Computed values

Crystal, Space group, System, Method, Remark, Result
tetragonal WSi2, I4/mmm, Si 2p3/2 core level, HSE06, "The crystal has few states at the Fermi level, so the lifted electron may raise that level in the supercell, and the energy with it. In r2SCAN such crystals' lines lay up to 0.8 eV above those with the electron taken out", Fermi-referenced E_B 100.01 eV
Ta1 W7, Im-3m, "W 4f core electrons, reference: tungsten, in space group 229", r2SCAN, -, Fermi-referenced E_B 31.28 eV; shift in binding energy -0.12 eV; initial-state CLS -0.12 eV; screening contribution to ΔE_B 0.00 eV
alpha-divanadium carbide, -, "C 1s core electrons, reference: graphite, in space group 194", r2SCAN, -, Fermi-referenced E_B 281.97 eV; shift in binding energy -2.43 eV; initial-state CLS -1.28 eV; screening contribution to ΔE_B -1.15 eV
CuAu-I-type platinum manganese, -, "Mn 2p core electrons, reference: ferromagnetic MnP, in space group 62", r2SCAN, -, Fermi-referenced E_B 639.46 eV; shift in binding energy 0.76 eV; initial-state CLS 0.12 eV; screening contribution to ΔE_B 0.63 eV
thiospinel CuV2S4, -, Cu 2p3/2 core electrons, HSE06, -, Fermi-referenced E_B 928.35 eV
β-FeB, Pnma, "Fe 2p core level, reference: LaFePO, in space group 129", r2SCAN, -, Fermi-referenced E_B 707.60 eV; shift in binding energy 0.80 eV; initial-state CLS 0.83 eV; screening contribution to ΔE_B -0.03 eV
La10 O3 Si8, P6/mmm, Si 2p3/2 core electrons, HSE06, -, Fermi-referenced E_B 98.69 eV
WRu7, P-6m2, "W 4f core level, reference: tungsten, in space group 229", r2SCAN, -, Fermi-referenced E_B 31.15 eV; shift in binding energy -0.25 eV; initial-state CLS -0.13 eV; screening contribution to ΔE_B -0.12 eV